When an ultrathin sheet of GeS is calculated with DFT-LDA, the electron affinity χ is 3.54 eV.
When FeTe [Cmcm, orthorhombic] (same cell size and shape as VTe) is calculated with WC, the magnetic moment per atom is 0.00 μB per atom.
When MoSTe [R3m, rhombohedral] (+2% axial strain in the [1-100] direction) is calculated with GW (G0W0 from PBE), the calculated minimum vertical band gap is 1.717 eV.
We ran GFN1-xTB (tight binding) on In4AsN3 [P-43m, cubic] and found that its bulk modulus K is 70 GPa.
When Cu2Cs2Cl3Br3 [Cm, monoclinic] is calculated with DFT (PBEsol), the volume is 28.0 Å³ per atom.
We ran DFT (PBE) on TaP [P-6m2, hexagonal] and found that its D_calc is 11.02 g/cm^3, its average nearest-neighbor distance is 2.543 Å, its lattice parameter along the a axis is 3.324 Å, its unit-cell edge length c is 3.338 Å and its average distance from the Ta site to its 6 nearest neighbors is 2.543 Å. Measurements on TaP (α) find a density of 11.04 g/cm³ (X-ray).
We ran PBE+D3(BJ) on BiAs3SeTe5 [Cm] and found that its D_calc is 6.828 g/cm^3, its average nearest-neighbor distance is 2.713 Å, its lattice parameter along the a axis is 14.47 Å, its unit cell dimension b is 4.058 Å, its unit-cell edge length c is 9.596 Å and its β (conventional cell) is 96.51 deg.
We ran DFT (PBE) on Ge3Si7 [Cm, monoclinic] (uniaxial strain ∥ [100]: +2.4%, transverse dimensions constant) and found that its average nearest-neighbor distance is 2.407 Å, its shortest center-to-vertex distance in the Si coordination polyhedron is 2.388 Å and its distance from silicon to the furthest atom in its first coordination sphere is 2.470 Å.